First-principles data

According to LDA, Si6Ta2W (C222, No. 21) (remark: doubtful: it includes the strain energy of another functional's geometry) has a ΔH_f of -0.48 eV/atom.
At the PBE level, a 2D sheet of zirconium disulfide (-1.5% uniaxial strain along the shortest lattice vector) shows a strain energy of 2.150 meV/atom and a 2D uniaxial stress σ (positive in tension) of -1.137 N/m.